DFT results

otherwise clean silicon (001)-(2×1) surface, reaction SiH2* → SiH* + H* (decomposition of an adsorbed fragment; the group's H moves to a surface Si atom that is bonded to its site) bridging neighbouring atoms of two dimers in one row (Si and Si), 2.36 nm² cell / HSE06-D3(BJ)//r²SCAN+rVV10 (remark: r2SCAN+rVV10 missed its lab check on barriers; the reference surface relaxed to a lower form) / barrier height: 1.14 eV / barrier for the reverse reaction: 0.93 eV
methylated a-SiO₂ (SiOCH model) with 2.8 Si-CH₃ and 1.4 OH per nm², reaction O-H* + Ru(cymene)(chd) → O-Ru(cymene)(chd·H)* (Ru(cymene)(chd) = (1,3-cyclohexadiene)(p-cymene)ruthenium), 1.45 nm² cell / optB88-vdW//r²SCAN+rVV10 (remark: r2SCAN+rVV10 missed its lab check on barriers; a lower path may exist; one patch of a glass that a learned potential made; the slab may have a lower form) / reaction barrier from the adsorbed state: 0.95 eV / apparent activation energy relative to the separated reactants: -0.28 eV
bare Si0.5Ge0.5(100), with buckled dimers (p(2×2)), etch step (*Ge)2(*SiBr)GeBr → (*Ge)2GeBr2 + *Si (Br moving from its neighbour; once the site has reacted with 1 Br2), 1.22 nm² cell / r²SCAN+rVV10 (remark: this method missed its lab check on barriers; a higher saddle may lie on the way; one random arrangement of the alloy; other bonds change too; the saddle covers only a later part of the step) / activation energy barrier: 0.51 eV
amorphous Si₃N₄ surface with 4.3 NH₂ nm⁻² and 4.3 NH nm⁻², reaction RuCpEt(CO)2 → RuC9H10O2* (in which the surface's Si-N bond parts; RuCpEt(CO)2 = dicarbonyl(cyclopentadienyl)(ethyl)ruthenium), 1.16 nm² cell / optB88-vdW//r²SCAN+rVV10 (remark: r2SCAN+rVV10 missed its lab check on barriers; its edge-sharing tetrahedra may be unusually reactive; one patch of a glass that a learned potential made; the slab has a lower form) / reaction barrier from the adsorbed state: 1.16 eV / apparent activation energy relative to the separated reactants: 0.23 eV